{"compound": "wurtzite GaN", "space_group": "P63mc", "system": "Sb on Ga's site, charge +1, spin 1/2, about C3v symmetry, nucleus: Ga with 4 N at 1.94 to 1.98 Å, 7.34 Å from the atom with the most spin", "method": "hybrid DFT (HSE06)", "remark": "the isotropic part lacks core polarization", "isotropic ⁶⁹Ga hyperfine coupling a [MHz]": 7.21, "axial ⁶⁹Ga hyperfine coupling b (A∥ = a + 2b) [MHz]": 0.25}